## elementary step MoO2Cl2* → MoO2Cl* + Cl* on CH3-covered Mo(321) with 7.2 preadsorbed CH3 per nm², supercell area of 1.11 nm²
optB88-vdW//rev-vdW-DF2 results
remark: the same calculation in rev-vdW-DF2 missed its lab check on clean surfaces' barriers; the barrier may be too high, as the path starts above the reactants' lowest state; the layer rearranges into a higher form than its reference, and a lower one may exist; the search may have missed a lower arrangement of the layer; no saddle was found on the path
energy of the highest point on the proposed path relative to the gas-phase reactant: -3.17 eV

## reaction CoCp(CO)2* → Co(CO)2* + (Cp)* on Co/Si-terminated CoSi(100) precovered with 2.6 N(CH3)2 per nm², supercell area of 1.56 nm²
optB88-vdW//rev-vdW-DF2 results
remark: the same calculation in rev-vdW-DF2 missed its lab check on clean surfaces' barriers; no saddle, and the path may rise further
energy of the highest point on the proposed path relative to the gas-phase reactant: -1.90 eV

## the reaction NbI5* → NbI4* + I* on Si-terminated NbSi2(10-12) precovered with 7.8 Cl per nm², 1.53 nm² cell
RPBE//rev-vdW-DF2 results
remark: the layer has a lower arrangement that the search missed; the surface itself rearranges; counts from the reactant's rearranged layer; the top may be too high, as its layer is in a higher form than the reactant's; any barrier to entering the layer is left out; no saddle, as the path falls straight to the products
energy of the highest point on the proposed path relative to the gas-phase reactant: 0.77 eV

## the reaction O3* → O2* + O* on Ir(111) precovered with 2.5 Me-amd per nm², 1.61 nm² cell, Me-amd: N,N'-dimethylacetamidinate
rev-vdW-DF2 results
remark: this method missed its lab check on clean surfaces' barriers; no saddle was found on the path
energy of the highest point on the proposed path relative to the gas-phase reactant: -3.09 eV

## *O3 → *O2 + *O on Ru(0001) predosed with oxygen to 9.8 atoms nm⁻², supercell area of 1.02 nm²
optB88-vdW//rev-vdW-DF2 results
remark: the same calculation in rev-vdW-DF2 missed its lab check on clean surfaces' barriers; any barrier to entering the layer is left out; no saddle was found on the path
energy of the highest point on the proposed path relative to the gas-phase reactant: -2.68 eV

## SiHI2–H bond-breaking step SiH2I2* → SiHI2* + H* on Si-terminated TaSi2(10-12) with 3.9 N(CH3)2 nm⁻² preadsorbed, supercell area of 1.53 nm²
optB88-vdW//rev-vdW-DF2 results
remark: the same calculation in rev-vdW-DF2 missed its lab check on clean surfaces' barriers; the layer rearranges into a higher form than its reference, and a lower one may exist; the barrier may be far too high, as the top wasn't joined to the reactant; any barrier to entering the layer is left out; no saddle, as the path falls straight to the products
energy of the highest point on the proposed path relative to the gas-phase reactant: 0.25 eV